Calculated properties

DFT-r2SCAN predicts that a vanadium-on-tantalum substitution (17-fold site) in Ta₅Si₃N [P6₃/mcm] (doped with 10% vanadium) has an average DOS within approximately ±0.4 eV of the Fermi level of 0.389 states/eV per atom.

DFT-HSE06 predicts that I_S (4-fold site) in BaCo₂S₃ [Cmcm] (1 out of 12) (remark: doubtful: the cells may be in different spin or electronic states, so their differences needn't come from the stated change) has an average DOS within approximately ±0.4 eV of the Fermi level of 0.026 states/eV per atom, a spin polarization P close to the Fermi level of 19.47 %, a net spin magnetic moment per cell of 17 μ_B and a largest single-site spin moment (m_max) of 2.354 μ_B.

DFT (LDA) gives Pd₃CuSe₆ [R3] an average DOS within approximately ±0.4 eV of the Fermi level of 0.449 states/eV per atom.

DFT-r2SCAN gives neutral V_Hf in Y₂HfP₃ [I4/mmm] (30 atoms per supercell) an average DOS within approximately ±0.4 eV of the Fermi level of 0.143 states/eV per atom.